First-principles data

Formula; System; Theory; Remark; Result
SiBr2I adsorbed on the (010) surface of ScSi with mixed Sc/Si termination (lattice parameters c < a < b); -; rev-vdW-DF2; "this method missed its lab check; some starts fell apart, so it may be short-lived"; formation energy (gas-phase reference states: HBr, SiH4, HI, H2) -5.03 eV
ring fragment cyclo[C(CH)CCCHCH] on Al-terminated D0_23-ZrAl3(110); -; optB88-vdW//rev-vdW-DF2; the same calculation in rev-vdW-DF2 missed its lab check; ΔE_f [CH4(g)/H2(g) reference] 6.95 eV
Rh(cyclo[C(CHCH3)CHCHCHCH])(cod) adsorbed on Rh(100); cod: 1,5-cyclooctadiene; optB88-vdW//rev-vdW-DF2; "the same calculation in rev-vdW-DF2 missed its lab check; an adsorbate's ring lies on the surface, and has nearly left its metal; some starts fell apart, so it may be short-lived"; formation energy relative to Rh(s), CH4(g) and H2(g) 11.59 eV
Mo(CH3C(CH2)(CH3)N)((CH3)3CN)(N(CH3)2)2 adsorbed on Mo/Si-terminated tetragonal MoSi2(110); -; r²SCAN+rVV10//rev-vdW-DF2; the same calculation in rev-vdW-DF2 missed its lab check; formation energy referenced to solid Mo and gas-phase CH4, NH3 and H2 8.84 eV
interstitial germanium near the interface of a HfO2/SiO2 stack on Si0.75Ge0.25(001) strained to the Si lattice; 0.3 Å into the Si0.75Ge0.25 from interface 4, the lower (001) face of Si0.75Ge0.25 against SiO2, bonded to 3 Ge + 2 Si at charge +2, bonded to 1 Ge + 1 H + 1 Si at charge -1, Fermi level at the VBM of Si0.75Ge0.25, against Ge; HISS; "one site in one model; not checked against measurements"; "formation energy of the +2 charge state 2.69 eV; formation energy of the +1 charge state 2.68 eV"
CCH2CH2C* on N-precovered Ir(111), 3.9 N nm⁻²; A = 1.03 nm²; r²SCAN+rVV10//rev-vdW-DF2; the same calculation in rev-vdW-DF2 missed its lab check on clean surfaces; "ΔE_f [CH4(g)/H2(g) reference] 3.77 eV; ΔΔE_ads vs. clean surface (positive = weaker binding) 0.85 eV"
NiH(tmeda)Cl adsorbed on Al-terminated NiAl(100); tmeda: tetramethylethylenediamine; RPBE//rev-vdW-DF2; the same calculation in rev-vdW-DF2 missed its lab check; formation energy relative to Ni(s), CH4(g), NH3(g), HCl(g) and H2(g) 4.32 eV
interstitial C near the interface of amorphous Al2O3 on amorphous InGaZn4O7; 2.0 Å into the amorphous Al2O3 from interface 2, bonded to 1 Al + 2 O at charge +2, bonded to 2 Al + 1 O at charge 0, Fermi level at the VBM of amorphous InGaZn4O7, against graphite; DFT-r2SCAN; "one site in one model; not converged with the cell's size; not checked against measurements"; formation energy of the +1 charge state 3.69 eV
H* on Si-terminated TaSi2(10-12) with Cl preadsorbed at a coverage of 5.2 nm⁻²; A = 1.53 nm²; r²SCAN+rVV10//rev-vdW-DF2; the same calculation in rev-vdW-DF2 missed its lab check on clean surfaces; "formation energy E_f with respect to gaseous H2 -0.29 eV; ΔΔE_ads vs. clean surface (positive = weaker binding) 0.17 eV"
O interstitial near the Al2O3/GaN(0001) interface; 2.2 Å into the GaN from interface 1, the Ga face, (0001), of GaN against Al2O3, bonded to 4 Ga at charge +2, bonded to 3 Ga at charge -2, Fermi level at the VBM of GaN, against O2 molecules; DFT-r2SCAN; "one site in one model; includes a wider rearrangement of the stack; the defect moves or rebonds away from this site; not checked against measurements"; formation energy of the +2 charge state -0.63 eV
an Al vacancy near the interface of pseudomorphic Al0.5Ga0.5N on GaN(0001); 1.0 Å into the Al0.5Ga0.5N from interface 2, the N face, (000-1), of GaN against Al0.5Ga0.5N, at a site bonded to 4 N, Fermi level at the VBM of GaN, against fcc Al; DFT-HSE06; "one site in one model; a hybrid's energy for a metal is a doubtful reference; not checked against measurements"; "formation energy of the 0 charge state 9.71 eV; formation energy of the -1 charge state 11.01 eV; formation energy of the -2 charge state 12.74 eV; formation energy of the -3 charge state 14.83 eV"
Ga vacancy near the SiO2/Al0.25Ga0.75N interface, polar faces; 0.8 Å into the Al0.25Ga0.75N from interface 1, the metal face, (0001), of Al0.25Ga0.75N against SiO2, at a site bonded to 3 N + 1 O, Fermi level at the VBM of Al0.25Ga0.75N, against α-Ga; DFT-HSE06; "one site in one model; the defect moves or rebonds away from this site; includes a wider rearrangement of the stack; not converged with the cell's size; a hybrid's energy for a metal is a doubtful reference; not checked against measurements"; "formation energy of the +4 charge state 0.74 eV; formation energy of the +3 charge state 0.46 eV"
near-interface As vacancy in Al2O3/In0.5Ga0.5As(110); 9.1 Å into the In0.5Ga0.5As from interface 2, the lower (110) face of In0.5Ga0.5As against Al2O3, at a site bonded to 2 Ga + 2 In, Fermi level at the VBM of In0.5Ga0.5As, against grey As; DFT-r2SCAN; "one site in one model; not checked against measurements"; "formation energy of the +3 charge state 3.41 eV; formation energy of the +2 charge state 3.18 eV; formation energy of the +1 charge state 2.46 eV; formation energy of the 0 charge state 3.00 eV; formation energy of the -1 charge state 3.30 eV; formation energy of the -2 charge state 4.21 eV"
SiCl2F on the Si/Ti-terminated (0001) surface of Ti5Si3; -; optB88-vdW//rev-vdW-DF2; "the same calculation in rev-vdW-DF2 missed its lab check; the program warned about an electronic state"; formation energy (gas-phase reference states: HF, SiH4, HCl, H2) -5.26 eV
O vacancy near the interface of Hf0.5Zr0.5O2/SiO2 on the Si(001) substrate; 2.7 Å into the amorphous Hf0.5Zr0.5O2 from interface 2, the first interface of SiO2 with Hf0.5Zr0.5O2, at a site bonded to 1 Hf + 2 Zr, Fermi level at the VBM of Si, against O2 molecules; HISS; "one site in one model; includes a wider rearrangement of the stack; not converged with the cell's size; a lower structure may be missing; not checked against measurements"; formation energy of the +2 charge state 4.80 eV
Al(CH3)F adsorbed on Al/Ru-terminated RuAl(110); -; rev-vdW-DF2; "this method missed its lab check; some starts fell apart, so it may be short-lived"; formation energy referenced to solid Al and gas-phase CH4, HF and H2 -2.31 eV
SiH2CH3(ads) on Si-terminated t-WSi2(112) with preadsorbed Si (14.5 nm⁻²); A = 1.24 nm²; r²SCAN+rVV10//rev-vdW-DF2; "the same calculation in rev-vdW-DF2 missed its lab check on clean surfaces; the search may have missed a lower arrangement of the layer"; formation energy taking CH4(g), SiH4(g) and H2(g) as reference states -0.82 eV
interstitial oxygen in amorphous indium zinc oxide (In:Zn = 2:1); site where it relaxes to a peroxide ion in the 0 charge state, one O coordinated to In at 2.11 and 2.23 Å, the other to Zn at 1.97 Å and In at 2.20 Å, Fermi level at the CBM, relative to ½O2; DFT-r2SCAN; "a learned potential made the glass; not checked against measurements, and a related check on crystals missed; one site in one model; includes a lasting rearrangement of the glass"; energy required to form the defect in charge state -2 -0.70 eV
interstitial O in amorphous In-Ga-Zn oxide (In:Ga:Zn = 3:2:1); at a site where it rests at charge 0 as a peroxide ion, with O bonded to In at 2.11 Å, In at 2.34 Å, In at 2.56 Å, and O bonded to In at 2.17 Å, In at 2.26 Å, In at 2.31 Å, Fermi level at the conduction band minimum, against ½O2; HISS; "a learned potential made the glass; not checked against measurements, and a related check on crystals missed; one site in one model; a lower form exists; includes a lasting rearrangement of the glass"; energy required to form the defect in charge state -2 -1.59 eV
SiN(CH3)2 on the Co/Si-terminated (110) surface of CoSi2; -; r²SCAN+rVV10//rev-vdW-DF2; the same calculation in rev-vdW-DF2 missed its lab check; formation energy (gas-phase reference states: CH4, NH3, SiH4, H2) 0.39 eV
Ga vacancy near the HfO2/GaAs(110) interface; 7.1 Å into the GaAs from interface 2, the lower (110) face of GaAs against HfO2, at a site bonded to 4 As, Fermi level at the VBM of GaAs, against α-Ga; DFT-HSE06; "one site in one model; a hybrid's energy for a metal is a doubtful reference; not checked against measurements"; "formation energy of the -1 charge state 4.20 eV; formation energy of the -2 charge state 4.55 eV; formation energy of the -3 charge state 5.22 eV"
V_As near the Al2O3/GaAs(001) interface (Ga-terminated GaAs); 1.7 Å into the GaAs from interface 1, the upper cation-terminated (001) face of GaAs against Al2O3, at a site bonded to 4 Ga, Fermi level at the VBM of GaAs, against grey As; DFT-r2SCAN; "one site in one model; the defect moves or rebonds away from this site; includes a wider rearrangement of the stack; a lower state of another sort isn't counted; not converged with the cell's size; not checked against measurements"; formation energy of the +1 charge state 2.45 eV
SiH3SiH2SiH2 adsorbed on the Si-terminated Mo3Si(110) surface pre-covered by 7.4 Br nm⁻²; A = 1.35 nm²; r²SCAN+rVV10//rev-vdW-DF2; the same calculation in rev-vdW-DF2 missed its lab check on clean surfaces; ΔE_f [SiH4(g)/H2(g) reference] 0.22 eV
SiH3SiHSiH3* on Si-terminated NiSi2(111) precovered by CH2CHCH2* at 5.2 nm⁻²; A = 1.15 nm²; rev-vdW-DF2; "this method missed its lab check on clean surfaces; the surface itself rearranges; the layer has a lower arrangement that the search missed; the search may have missed a lower arrangement of the layer"; "ΔE_f [SiH4(g)/H2(g) reference] 0.61 eV; ΔΔE_ads vs. clean surface (positive = weaker binding) 1.46 eV"